At the rev-vdW-DF2+SOC level, CrGe [P213] shows a magnetization M of 0.47 Bohr magnetons per atom. According to MACE-MPA-0 (machine-learned potential), Sc₂Rh₃In₂ [R-3m, No. 166] has a G_VRH of 47.09 GPa, an aggregate Young's modulus Y (VRH) of 123.8 GPa, an elastic constant C11 of 180.9 GPa, an elastic constant C12 of 80.13 GPa, an elastic constant C13 of 75.29 GPa and an elastic constant C33 of 176.6 GPa. According to HSE06 hybrid DFT, Mn₂GaSi [P4/mmm, No. 123] (remark: doubtful) has a mean atomic volume of 15.7 Å³ per atom. At the rev-vdW-DF2 level, Pb₆S₅Te [C2/m, No. 12] shows a bulk modulus of 49 GPa. According to PET-MAD-S 1.6+D3(BJ) (machine-learned potential), InAl3Te4 [P63mc] has an elastic constant C44 of 10.51 GPa and a ν_VRH of 0.233. At the r2SCAN meta-GGA level, B₂NP [Pmc2₁, No. 26] (+2.4% (001) biaxial strain) shows a theoretical direct band gap of 1.155 eV. According to r²SCAN+D3(BJ), Rh₃P₃I₅Cl [P31m, No. 157] (remark: without LO-TO splitting) has a maximum zone-center phonon frequency (no LO-TO splitting) of 474 cm⁻¹. At the PBEsol on HSE06 bands+SOC level, Rb₂Mg₂AsSb [P4mm, No. 99] shows a one-third of the trace of the electron mobility tensor at 300 K of 343.1 cm2/V·s, a basal-plane electron mobility at 300 K of 363.3 cm2/V·s, a mobility of electrons parallel to the c axis at T = 300 K of 302.7 cm2/V·s, a direction-averaged hole drift mobility at 300 K of 39.22 cm2/V·s, a hole drift mobility μ_p (⊥ c, T = 300 K) of 55.22 cm2/V·s and an out-of-plane (c-axis) hole mobility at 300 K of 7.215 cm2/V·s.